First-principles data

## aluminum antimonide, -3% biaxial strain in the (001) plane
DFT (LDA) results
crystallographic density Dx: 4.428 g/cm³
nearest-neighbor distance averaged over all atoms: 2.628 Å
shortest Sb–X distance (X in the first shell): 2.628 Å
first-shell Sb bond distance (max.): 2.628 Å
relative change in the (001) interplanar spacing: 2.972 %
experimental value: unstrained AlSb (F-43m): density 4.3 g/cm³